reaction HCOOH* → HCO* + OH* on Ru(0001) precovered with 1.3 (EtCp) per nm², in-plane cell area 1.59 nm² | r2SCAN+rVV10//rev-vdW-DF2 (remark: the same calculation in rev-vdW-DF2 missed its lab check on clean surfaces' barriers; the clean surface's cell may differ in width) | change in apparent activation energy relative to the clean surface, both measured from the gas phase: 0.01 eV
MoOCl₄* dissociation to MoOCl₃* + Cl* on Zn/Mo(110) with 14.3 Zn atoms/nm², in-plane cell area 1.12 nm² | r2SCAN+rVV10//rev-vdW-DF2 (remark: the same calculation in rev-vdW-DF2 missed its lab check on clean surfaces' barriers; DFT didn't follow the whole path; it binds differently on the clean surface; the clean surface's value is doubtful) | change in apparent activation energy relative to the clean surface, both measured from the gas phase: 3.98 eV